Simulation summary

According to DFT-HSE06, orthorhombic NH₄PO₂F₂ (Pnma) has a calculated least direct gap of 7.47 eV and a calculated band gap with spin-orbit coupling of 7.40 eV.

At the DFT-HSE06 level, monoclinic Li₄SnIrO₆ (lithium tin iridium oxide) (C2) shows a calculated least direct gap of 1.72 eV.